Computed values

gaseous Mg(NH2)(NHtBu)⁻ (doublet, anion of: amido(tert-butylamido)magnesium) was studied in ωB97X-D3(BJ), where its shortest Mg–N bond length (central atom to ligand) equals 1.957 Å, its maximum Mg–N distance (central atom to ligand) equals 1.967 Å and its N–Mg–N interatomic angle equals 127 degrees.